crystal	symmetry	theory	atomic volume [Å3/atom]
VRu3	I4/mmm	r2SCAN meta-GGA	13.5